DFT results

formula & space group & system & theory & remark & EST [eV] \\
\hline
BeGeN2 & Pna21 & hole trapped by its own lattice distortion & DFT-r2SCAN & no self-trapped carrier was found & 0.00 \\